Computed values

formula	space group	system	functional	remark	result
AuF2	No. 71	-	r²SCAN+rVV10	-	square root of the per-axis mean-square displacement (MSD) of Au at 0 K 0.037 Å; square root of the per-axis mean-square displacement (MSD) of F at 0 K 0.066 Å
Hg2GeSiP4	No. 82	-	r²SCAN+SOC	The undoped crystal's own electrons and holes change the coefficient by 10 μV/K or more up to 10¹⁸ per cm³ at 900 K, and the second set's often at heavier doping and lower temperature too. Those values hang on the gap, and on giving electrons and holes the same relaxation time. r2SCAN usually makes a gap too narrow. HSE06 gives these bands a gap of 1.43 eV	thermoelectric power of the undoped crystal at 600 K with density-of-states scattering -752 μV K⁻¹; thermoelectric power of the undoped crystal at 900 K with density-of-states scattering -510 μV K⁻¹
CaNiSi2O6	C2/c	at 300 K	r²SCAN+U	-	κ_L along a 6.9 W/(m K); κ_L,b 5.9 W/(m K); c-axis phonon thermal conductivity k_ph 10 W/(m K)
Tb2O2S	P-3m1	-	DFT (r2SCAN)	-	mean Tb on-site force constant 223 N/m; mean O on-site force constant 173 N/m; mean S on-site force constant 118 N/m
HoNiAl	No. 189	-	DFT (r2SCAN)	-	superconducting energy gap in the absence of 4f moments 0.28 meV; relative spread of the superconducting gap, neglecting 4f magnetic moments 31 %; London penetration depth λ_L without 4f magnetic moments 60 nm; superconducting coherence length without 4f magnetic moments 180 nm; phonon-enhanced Sommerfeld coefficient 8.8 mJ/(K² mol of formula units); total DOS at the Fermi level (both spins) 0.79 per eV per atom
MnSc2CrO6	P21/c	-	r²SCAN+U	-	square root of the per-axis mean-square displacement (MSD) of Mn at 0 K 0.038 Å; square root of the per-axis mean-square displacement (MSD) of Sc at 0 K 0.041 Å; square root of the per-axis mean-square displacement (MSD) of Cr at 0 K 0.035 Å; square root of the per-axis mean-square displacement (MSD) of O at 0 K 0.053 Å
MnRuSe2	No. 115	at a temperature of 600 K	r²SCAN+rVV10	metallic, and in good metals electrons carry most of the heat; the lattice part leaves out scattering by electrons, so may be too high	κ_L along a 6.0 W/(m K); κ_L,b 6.0 W/(m K); c-axis phonon thermal conductivity k_ph 1.0 W/(m K)
Ba(OH)2·H2O	No. 26	electrons	HSE06+SOC	-	Seebeck coefficient at 900 K and a carrier concentration of 1e+18 cm⁻³ -549 μV K⁻¹; Seebeck coefficient at 900 K and a carrier concentration of 1e+19 cm⁻³ -352 μV K⁻¹; Seebeck coefficient at 900 K and a carrier concentration of 1e+20 cm⁻³ -168 μV K⁻¹
Ba3BiO3Cl3	No. 62	at a temperature of 300 K	r²SCAN+rVV10	-	lattice thermal conductivity κ_L of an individual 100 nm crystallite along the a axis 0.90 W/(m K); κ_L along b in a single 100 nm grain 1.0 W/(m K); lattice thermal conductivity along the c axis within a single 100 nm grain 0.43 W/(m K)
La2PdS3	No. 15	-	HSE06+SOC	-	intrinsic carrier density at 900 K 2.3e+15 cm^-3
InPO4·H2O	No. 2	-	DFT (r2SCAN)	-	u_rms(P) along a at 298 K 0.072 Å; b-axis RMS displacement of P at 298 K 0.068 Å; rms thermal displacement of P atoms parallel to c at 298 K 0.069 Å; u_rms(O) along a at 298 K 0.094 Å; b-axis RMS displacement of O at 298 K 0.092 Å; rms thermal displacement of O atoms parallel to c at 298 K 0.116 Å
β-MoSi2	No. 180	-	DFT (r2SCAN)	-	Kurtz–Perry effective second-harmonic generation coefficient d_KP 0.00 pm/V; maximum SHG coefficient d for parallel pump and harmonic polarizations 0.00 pm/V